Crystal, Space group, Functional, Energy of mixing from SiGe3 and Sn3Si in the P-4m2 structure [meV/atom]
ordered Sn0.5Si0.25Ge0.25, "P-4m2, no. 115", PET-MAD-S 1.6 (machine-learned potential), 13.75